AlCuTi₂ (#11), (001) surface, film 22.5 angstroms in thickness by PET-OMat-S (machine-learned potential) => specific surface energy 2.09 J/m2
Rh2B (Pnnm), (001) surface, 7.9 Å film by PET-MAD-S 1.6 (machine-learned potential) => specific surface energy 2.66 J/m2
TaHfSi₂C₄ (#156), (112̄0) surface, film 6.5 angstroms in thickness by r²SCAN+SOC (remark: doubtful: it includes the strain energy of another functional's geometry) => specific surface energy 1.78 J/m2
SnIn₄ (#125), (101) surface, film 9.2 angstroms in thickness by DFT (PBEsol) => specific surface energy 0.44 J/m2
InAg₄Sc₅ (#123), (110) surface, film 7.2 angstroms in thickness by HSEsol (remark: doubtful: it includes the strain energy of another functional's geometry) => specific surface energy 1.34 J/m2
ordered PtGe₀.₅Sn₀.₅ (#59), (100) surface, film 7.9 angstroms in thickness by HSE06 hybrid DFT (remark: doubtful: it includes the strain energy of another functional's geometry) => specific surface energy 1.12 J/m2
CaZnAsH (R-3m), (11-20) surface, 6.1 Å film by r2SCAN meta-GGA => specific surface energy 0.76 J/m2
SrTiSn3 (P63/mmc), (11-20) surface, 6.9 Å film by vdW-DF-cx (remark: doubtful: it includes the strain energy of another functional's geometry) => specific surface energy 1.14 J/m2
Zn₅Pd (#65), (010) surface, film 17.3 angstroms in thickness by AM05 (remark: doubtful: it includes the strain energy of another functional's geometry) => specific surface energy 1.87 J/m2
ZnCuPd₃ (#63), (001) surface, film 6.1 angstroms in thickness by r²SCAN+SOC (remark: doubtful: it includes the strain energy of another functional's geometry) => specific surface energy 1.62 J/m2
Zn₄HgS₃Se₂ (#44), (100) surface, film 3.9 angstroms in thickness by HISS (remark: doubtful: it includes the strain energy of another functional's geometry) => specific surface energy 0.31 J/m2
Ag9Cu (P4/mmm), (110) surface, 8.1 Å film by MACE-MPA-0 (machine-learned potential) => specific surface energy 0.83 J/m2
Rh₃MnSc₂ (#65), (100) surface, film 8.7 angstroms in thickness by r²SCAN+rVV10 => specific surface energy 2.20 J/m2
InAlS2 (Ima2), (010) surface, 4.5 Å film by HSE06 hybrid DFT => specific surface energy 0.46 J/m2
MoNbTi₂C₄ (#166), (112̄0) surface, film 4.6 angstroms in thickness by HSE06 hybrid DFT (remark: doubtful: it includes the strain energy of another functional's geometry) => specific surface energy 3.56 J/m2
RbNa5As2 (Immm), (010) surface, 13.4 Å film by r2SCAN meta-GGA => specific surface energy 0.29 J/m2